Computed values

(100)-oriented NaHgPS₄ surface [I-4], slab thickness = 9.5 Å / LDA (remark: doubtful: it includes the strain energy of another functional's geometry) / specific surface energy: 0.22 J/m2
FeNi2 [Cmcm], (001) surface, 8.7 Å film / HISS (remark: doubtful: it includes the strain energy of another functional's geometry) / specific surface energy: 1.53 J/m2
CoPt2Ni4 [C2/m], (110) surface, 10.0 Å film / HSE06 (remark: doubtful: it includes the strain energy of another functional's geometry) / specific surface energy: 2.04 J/m2
(100)-oriented ordered Hf₀.₅Zr₀.₅NbSn surface [I4mm], slab thickness = 8.0 Å / SOGGA (remark: doubtful: it includes the strain energy of another functional's geometry) / specific surface energy: 2.26 J/m2
(11-20)-oriented Mg₂YAs₂ surface [P-3m1], slab thickness = 10.7 Å / BEEF-vdW (remark: doubtful: it includes the strain energy of another functional's geometry) / specific surface energy: 0.84 J/m2
(010)-oriented CaBiO₂Cl surface [P2₁/m], slab thickness = 4.1 Å / vdW-DF3-opt1 (remark: doubtful: it includes the strain energy of another functional's geometry) / specific surface energy: 0.61 J/m2
(110)-oriented NbPt₄Pd₂ surface [C2/m], slab thickness = 10.7 Å / HSE06 (remark: doubtful: it includes the strain energy of another functional's geometry) / specific surface energy: 1.96 J/m2
(11-20)-oriented SrNiCuSi surface [R3m], slab thickness = 8.1 Å / HSE06 (remark: doubtful: it includes the strain energy of another functional's geometry) / specific surface energy: 1.12 J/m2
(10-10)-oriented YRuCo₂Ga₄ surface [R-3m], slab thickness = 4.7 Å / LDA (remark: doubtful: it includes the strain energy of another functional's geometry) / specific surface energy: 1.91 J/m2
(010)-oriented ordered GeS₀.₅Se₀.₂₅Te₀.₂₅ surface [P2₁/m], slab thickness = 9.8 Å / HSE06 (remark: doubtful: it includes the strain energy of another functional's geometry) / specific surface energy: 0.14 J/m2
(10-10)-oriented ordered CaMg₁.₅Zn₀.₅ surface [P6₃/mmc], slab thickness = 15.9 Å / HSE06 (remark: doubtful: it includes the strain energy of another functional's geometry) / specific surface energy: 0.70 J/m2
(0001)-oriented Ru₄Rh₃ surface [P6₃/m], slab thickness = 10.7 Å / PBEsol / specific surface energy: 2.81 J/m2
(001)-oriented CrAl₁₂ surface [Im-3], slab thickness = 11.2 Å / LDA (remark: doubtful: it includes the strain energy of another functional's geometry) / specific surface energy: 1.45 J/m2
(110)-oriented thortveitite-type Ca₂As₂O₇ surface [C2/m], slab thickness = 16.6 Å / HSE06 (remark: doubtful: the cells may differ in a second way, such as a distortion that only some of them made, so their differences needn't come from the stated change) / specific surface energy: 0.51 J/m2
(101)-oriented TlSe-type KInS₂ surface, slab thickness = 12.6 Å / PBEsol+D3 (remark: doubtful: it includes the strain energy of another functional's geometry) / specific surface energy: 0.66 J/m2
(10-11)-oriented Nb₃N₂ surface [R-3c], slab thickness = 4.3 Å / MACE-MPA-0 (machine-learned potential) / specific surface energy: 2.31 J/m2
(0001)-oriented Mg₃La surface [P6₃/mmc], slab thickness = 10.5 Å / r²SCAN / specific surface energy: 0.77 J/m2
(110)-oriented Ta₅Pt surface [C2/m], slab thickness = 6.3 Å / r2SCAN+SOC (remark: doubtful: it includes the strain energy of another functional's geometry) / specific surface energy: 2.96 J/m2
(110)-oriented CaSc₂Pt₃ surface [P4/mmm], slab thickness = 9.2 Å / MS-B86bl (remark: doubtful: it includes the strain energy of another functional's geometry) / specific surface energy: 1.05 J/m2
(10-10)-oriented CaZnPb surface [P6₃mc], slab thickness = 12.2 Å / PET-OMAD-S (machine-learned potential) / specific surface energy: 0.98 J/m2
TaRuO4 [I41md], (110) surface, 7.2 Å film / MACE-MPA-0 (machine-learned potential) / specific surface energy: 1.11 J/m2
(010)-oriented LaY₅Sb₆ surface [C2/m], slab thickness = 19.6 Å / HSE06 (remark: doubtful: it includes the strain energy of another functional's geometry) / specific surface energy: 1.15 J/m2
PtPd5GeSi2 [Amm2], (010) surface, 16.7 Å film / PBEsol / specific surface energy: 1.71 J/m2
(100)-oriented SrCo₂GeP surface [I4mm], slab thickness = 3.8 Å / PET-OMat-S (machine-learned potential) / specific surface energy: 1.16 J/m2
(11-20)-oriented Ti₂CAs surface [R-3m], slab thickness = 9.5 Å / BEEF-vdW (remark: doubtful: it includes the strain energy of another functional's geometry) / specific surface energy: 1.81 J/m2
(110)-oriented rock-salt PbPo surface, slab thickness = 7.0 Å / PET-MAD-S 1.6 (machine-learned potential) / specific surface energy: 0.44 J/m2
Cr4AuGeC2 [P-6m2], (11-20) surface, 5.8 Å film / HSE06 (remark: doubtful: it includes the strain energy of another functional's geometry) / specific surface energy: 0.58 J/m2
(100)-oriented ZrTiPd surface [I4mm], slab thickness = 7.9 Å / optPBE-vdW (remark: doubtful: it includes the strain energy of another functional's geometry) / specific surface energy: 2.00 J/m2
Sr5Ca2 [C2/c], (100) surface, 9.1 Å film / PBEsol / specific surface energy: 0.48 J/m2
(110)-oriented Ni₄Si surface [I4/m], slab thickness = 7.7 Å / HSEsol (remark: doubtful: it includes the strain energy of another functional's geometry) / specific surface energy: 2.64 J/m2
(101)-oriented Pd₃Cu₂ surface [P4/mmm], slab thickness = 10.8 Å / HSE06 (remark: doubtful: it includes the strain energy of another functional's geometry) / specific surface energy: 1.53 J/m2
Pt2Cu [Cmcm], (010) surface, 11.5 Å film / LDA (remark: doubtful: it includes the strain energy of another functional's geometry) / specific surface energy: 2.66 J/m2